Computed values

compound & space group & case & functional & result & observed \\
\hline
BaAu2SnS4 & I222 & - & r²SCAN+rVV10 & density 6.23 g/cm³; energy above competing phases 24 meV/atom; cohesive energy 4.07 eV/atom & BaAu2SnS4 (C2221): density = 6.418 g/cm³ (X-ray density) \\
Y-Cu-Zn compound Y₂Cu₃Zn₁₄ & R-3m & - & DFT (r2SCAN) & density 7.48 g/cm³; energy above competing phases -11 meV/atom; cohesive energy 2.43 eV/atom; states at Fermi level 0.34 per eV per atom & - \\
SnSe (tin selenide) & R-3m & - & r²SCAN+rVV10 & density 5.71 g/cm³; cohesive energy 3.50 eV/atom & SnSe (Pnma): density = 6.18 g/cm³ (theoretical (fully dense) density), cohesive energy = 619 kJ/mol (heats of formation) \\
TiTcRuZn & F-43m & - & DFT (r2SCAN) & density 9.23 g/cm³; energy above competing phases 272 meV/atom; cohesive energy 4.87 eV/atom; states at Fermi level 0.95 per eV per atom & - \\
Sn₄WO₁₁ (tin tungsten oxide) & P-1 & - & DFT (r2SCAN) & density 7.23 g/cm³; energy above competing phases 27 meV/atom; cohesive energy 5.22 eV/atom & - \\
BaPrAuS₃ (barium praseodymium gold sulfide) & Cmcm & - & r²SCAN+rVV10 & density 6.28 g/cm³; energy above competing phases 30 meV/atom & - \\
Ga2Ge2Se & I41/amd & - & DFT (r2SCAN) & density 5.09 g/cm³; energy above competing phases 18 meV/atom; cohesive energy 3.46 eV/atom; states at Fermi level 0.01 per eV per atom & - \\
MoB₃ (molybdenum boride) & R-3m & - & DFT (r2SCAN) & density 5.83 g/cm³; energy above competing phases 2 meV/atom; cohesive energy 6.39 eV/atom; states at Fermi level 0.11 per eV per atom & - \\
NbMoGeSi₃ & P4mm & - & DFT (r2SCAN) & density 6.66 g/cm³; energy above competing phases 86 meV/atom; cohesive energy 5.36 eV/atom; states at Fermi level 0.21 per eV per atom & - \\
Zr₂OsIrSb₂ (zirconium osmium iridium antimonide) & P-4m2 & - & DFT (r2SCAN) & density 10.53 g/cm³; energy above competing phases 36 meV/atom; cohesive energy 6.08 eV/atom; states at Fermi level 0.92 per eV per atom & - \\
POF₃ & P-3m1 & - & r²SCAN+rVV10 & density 1.41 g/cm³; energy above competing phases 58 meV/atom; cohesive energy 4.40 eV/atom & POF3 (phase not stated): density = 1.7 g/cm³ (at the melting point) \\
Sc₂N₄Te & Fd-3m & - & DFT (r2SCAN) & density 5.17 g/cm³; energy above competing phases 516 meV/atom; cohesive energy 4.95 eV/atom; states at Fermi level 0.03 per eV per atom & - \\
Ba-Bi compound Ba₃Bi₄ & Fdd2 & - & r²SCAN+rVV10 & density 7.13 g/cm³; energy above competing phases 21 meV/atom; cohesive energy 3.38 eV/atom & - \\
MgMoO4 & C2/m & - & DFT (r2SCAN) & density 2.66 g/cm³; energy above competing phases 31 meV/atom; cohesive energy 5.58 eV/atom & - \\
ordered Ba₀.₂Ca₀.₈Se & R-3m & - & r²SCAN+rVV10 & density 4.16 g/cm³; energy above competing phases 28 meV/atom; cohesive energy 4.78 eV/atom & - \\
Li₂GeS₃ & P6₁ & - & DFT (r2SCAN) & density 2.49 g/cm³; energy above competing phases -20 meV/atom; cohesive energy 3.66 eV/atom & - \\
Sr2NiRh3O8 & R-3m & - & DFT (r2SCAN) & density 5.99 g/cm³; energy above competing phases 23 meV/atom; cohesive energy 4.99 eV/atom; states at Fermi level 0.06 per eV per atom & - \\
NiCr₂O₇ (nickel chromium oxide) & I4₁/a & - & r²SCAN+U & density 2.58 g/cm³; energy above competing phases 44 meV/atom & - \\
CuZn2 & P-3m1 & - & r²SCAN+rVV10 & density 8.46 g/cm³; energy above competing phases 59 meV/atom; cohesive energy 2.56 eV/atom; states at Fermi level 0.19 per eV per atom & CuZn2 (danbaite, cubic): density = 7.36 g/cm³ (calculated from cell, X-ray) \\
La3YCr4O16 & P-4m2 & - & r²SCAN+U & density 4.62 g/cm³; energy above competing phases 20 meV/atom & - \\
KCuAl₂Te₄ (potassium copper aluminum telluride) & I-4 & - & r²SCAN+rVV10 & density 4.42 g/cm³; energy above competing phases 176 meV/atom; cohesive energy 3.32 eV/atom & - \\
CsGa3F9 & P6/mmm & - & DFT (r2SCAN) & density 4.51 g/cm³; energy above competing phases 108 meV/atom; cohesive energy 4.09 eV/atom; states at Fermi level 0.06 per eV per atom & - \\
Al₂SiO₅ & Pnnm & - & DFT (r2SCAN) & density 3.15 g/cm³; energy above competing phases -5 meV/atom; cohesive energy 6.46 eV/atom & density = 3.16 g/cm³ (andalusite, single crystal) \\
CsSi₃As₃ & Pmn2₁ & - & r²SCAN+rVV10 & density 3.87 g/cm³; energy above competing phases 22 meV/atom; cohesive energy 3.81 eV/atom & - \\
Sn₃P₄ (tin phosphide) & P-43m & - & r²SCAN+rVV10 & density 4.58 g/cm³; energy above competing phases 90 meV/atom; cohesive energy 3.47 eV/atom & - \\
BaGdO₃ (barium gadolinium oxide) & R-3c & - & DFT (r2SCAN) & density 6.80 g/cm³; energy above competing phases 122 meV/atom; cohesive energy 5.86 eV/atom; states at Fermi level 0.28 per eV per atom & - \\
Na₂LiMgB₆C₆ & R3 & - & DFT (r2SCAN) & density 2.32 g/cm³; energy above competing phases 53 meV/atom; cohesive energy 5.70 eV/atom; states at Fermi level 0.18 per eV per atom & - \\
InGaSe₃ (indium gallium selenide) & P6₁ & - & r²SCAN+rVV10 & density 5.27 g/cm³; energy above competing phases -10 meV/atom; cohesive energy 3.45 eV/atom & - \\
NaIO₃ & R3c & - & DFT (r2SCAN) & density 4.22 g/cm³; energy above competing phases 32 meV/atom; cohesive energy 3.10 eV/atom & NaIO3 (Pnma): density = 4.28 g/cm³ \\
MoAlB MAB phase & - & - & DFT (r2SCAN) & density 6.41 g/cm³; energy above competing phases -44 meV/atom; cohesive energy 5.62 eV/atom; states at Fermi level 0.22 per eV per atom & density = 6.373 g/cm³ \\
Pd₃SnO₈ (palladium tin oxide) & Pm & - & DFT (r2SCAN) & density 6.99 g/cm³; energy above competing phases 18 meV/atom; cohesive energy 3.98 eV/atom & - \\
Cs₂Ag₂GeTe₄ & Ibam & spin polarisation off & DFT (r2SCAN) & density 5.41 g/cm³; cohesive energy 2.83 eV/atom & - \\